Computed values

* ScRhZn4 (F-43m): SevenNet-0 (machine-learned potential) ΔEf -0.39 eV per atom